Within r2SCAN meta-GGA, trigonal CsZr9Bi6N6 in P31m is found to have an average surface energy γ_avg of the Wulff particle of 0.39 J m-2, an area fraction of the dominant facet family in the Wulff shape of 56 %, a flatness of the minimum-surface-energy crystal shape of 2.61, an elongation of the crystal's equilibrium form of 1, a Wulff crystal sphericity of 0.74 and an energy of formation of a 5 nm nanocrystal of -1.103 eV per atom. monoclinic NaAgBeSiS4 in Pc was studied in r2SCAN meta-GGA, where its theoretical E_gap equals 3.36 eV. Within r2SCAN meta-GGA, orthorhombic Co2IrPd4 in Amm2 is found to have a cell volume per atom of 13.8 Å³ per atom. Within r2SCAN+rVV10, YInSe2 in R-3m is found to have a formation energy from the elements of -1.50 eV per atom. Within r2SCAN meta-GGA, orthorhombic Al2TeO6 in Pbcn is found to have a formation energy from the elements of -2.35 eV per atom. the triclinic GdCuHg7Cd3Te4Se8 (010) surface in P1 was studied in r2SCAN+rVV10, where its surface formation energy equals 0.29 J m-2. monoclinic Cs2Ir5O10 in C2/m was studied in r2SCAN meta-GGA, where its modulus of rigidity (G) equals 45 GPa and its Young modulus equals 122 GPa. orthorhombic KLiBa2B12Se2 in Imm2 was studied in r2SCAN meta-GGA, where its net magnetization equals 0.00 Bohr magnetons per atom. the orthorhombic SrCaPd (102) surface in Pnma was studied in r2SCAN meta-GGA, where its E_vac − EF equals 2.70 eV. Within HSE06 hybrid DFT, α-HfW2O8 is found to have a cell volume per atom of 17.6 Å³ per atom. Within r2SCAN meta-GGA, B2 RuAl in Pm-3m (elements: metals) is found to have a formation energy E_f of the most favorable swap defect between two different elements of 2.05 eV. Within r2SCAN meta-GGA, C15 TaBe2 is found to have a modulus of rigidity (G) of 134 GPa and a Young modulus of 319 GPa. Rh3SbTe2 in Cmcm was studied in r2SCAN+rVV10, where its cell volume per atom equals 19.5 Å³ per atom. rhombohedral CoPt3Cu in R3m was studied in r2SCAN meta-GGA, where its cell volume per atom equals 13.9 Å³ per atom. monoclinic Na3Ni2O6 in C2/m was studied in r2SCAN meta-GGA, where its crystallographic density Dx equals 4.21 g/cm^3, its signed distance to the hull of all other phases (positive above) equals 144 meV/atom, its energy of cohesion equals 3.82 eV per atom and its density of states at the Fermi energy equals 0.41 per eV per atom. Within r2SCAN meta-GGA, Sc4Ir3Tl2 in Cmmm is found to have a formation energy from the elements of -0.80 eV per atom.